Simulation summary

Cu4Sb4Se3STe4 (Pm), -2% biaxial strain in the (001) plane
functional: rev-vdW-DF2
volume per atom: 25 Å³/atom

AlRbS2 (C2/c)
functional: HSE06
calculated minimum direct band gap: 4.383 eV
optical transition energy (median): 8.540 eV
relative energy vs. the Immm polymorph: -17.98 meV atom⁻¹

C12H12N2Se2 (P-1), at 3 GPa
functional: rVV10
volume per atom: 9 Å³/atom

NpPt (Cmcm)
functional: HSE06
electronic density of states near the Fermi level (within about 0.2 eV): 0.531 states/eV per atom
DOS spin polarization near EF: 11.25 %
highest spin magnetic moment among all atomic sites: 3.785 μ_B